At the transition-state theory on r2SCAN+rVV10 level, hexamethyldisilazane adsorbed on amorphous SiO2 with 4.1 OH per nm² (1.45 nm² cell, gas at 10 Pa) (remark: not checked against measurements; one patch of a glass that a learned potential made; the reference surface relaxed to a lower form; the slab has a lower form) shows a base-10 logarithm of the equilibrium fractional coverage of the intact adsorbate at 250 °C, without reactions of -4.7.

According to r2SCAN on r2SCAN+rVV10 geometries, a C atom (in C11H24HfN3; bonded to 3 H and N; one of 6 alike) of reacted HfCp(NMe2)3 (split into C9H17HfN2 (on O) and C2H7N (with H from the slab, with no bond to the surface)) on amorphous HfO2 surface at a coverage of 6.7 OH per nm² (coverage 0.84 per nm²) (remark: one small patch, and a learned potential made the glass; other products may be lower) has a ground-state Bader charge of C of 0.35 e, a final-state Bader charge of C, including the core-hole charge of -0.75 e, a Bader electrons gained by the adsorbate upon core-hole creation (overestimates the charge transfer) of 0.08 and a highest minus lowest initial-state C 1s core-level shift (CLS) among like atoms of 0.59 eV.

According to harmonic transition-state theory on r2SCAN+rVV10//rev-vdW-DF2, the reaction ZnI* + H* → Zn* + HI* on Cu(111) (remark: the same calculation in rev-vdW-DF2 missed its lab check on barriers; only an estimate, as no saddle converged) has a log₁₀(k_−1/s⁻¹), reverse step, per site with θ = 1 for each reacting adsorbate, T = 300 °C of 12.4.

According to optB88-vdW//rev-vdW-DF2, the surface reaction MoCl4(ads) + Zn(ads) → MoCl3(ads) + ZnCl(ads) on Mo(110) (remark: this method puts whole depositions too far uphill) has a ΔEr (each adsorbed species calculated separately) of 0.82 eV.